First-principles data

PET-OMat-S (machine-learned potential) run on orthorhombic ordered In₀.₂Ga₀.₂Al₀.₆Sb (Imm2) finished: lowest zone-centre optic mode frequency (negative when imaginary) = 39.37 1/cm
HSE run on trigonal Bi₂O₂S (bismuth oxysulfide) (P3̄m1), +2% equibiaxial strain in (0001) (remark: without LO-TO splitting) finished: highest Γ-point phonon frequency = 400 1/cm